Simulation summary

Task: estimate the MACE-MPA-0 (machine-learned potential) result for Mg1 O2 S1 V1 (space group P4/mmm, #123).
Answer: volume 14.9 Å³ per atom

Task: estimate the PET-OMat-S (machine-learned potential) result for Zr4CAs4 (space group I4/mmm).
Answer: lowest optical phonon at the zone centre (negative if imaginary) 23.52 cm⁻¹

Task: estimate the DFT-PBE result for C2 Cs2 Pt1 (space group P-3m1, #164).
Answer: lowest optical phonon at the zone centre (negative if imaginary) 25.56 cm⁻¹

Task: estimate the EAM (force field) result for Co1 Fe1 Pt2 (space group Fm-3m, #225) (remark: not the ground state).
Answer: shear modulus (Hill average) 55.56 GPa, Young's modulus (Hill average) 154.7 GPa, elastic constant C11 270.3 GPa, elastic constant C12 225.0 GPa, elastic constant C44 99.73 GPa and Poisson's ratio (Hill average) 0.393

Task: estimate the DFT-PBEsol result for Cd3 Mg2 O8 Zn3 (space group P3m1, #156) (uniaxial strain ε = -1.2% along [0001]) (remark: doubtful: the gap is so narrow that the bands may be inverted).
Answer: mean electron mass 0.13 electron masses

Q: What does DFT-PBEsol give for a 2D sheet of molybdenum(IV) telluride?
A: The mean in-plane Young's modulus of the sheet is 88.19 N/m.

Task: estimate the DFT-PBEsol result for Hg1 O3 Zn2 (space group R3, #146).
Answer: energy of formation -1.03 eV per atom

Task: estimate the DFT (LDA) result for Eu2 O6 Sn1 Ti1 (space group P4/mmm, #123).
Answer: net moment 1.37 μB per atom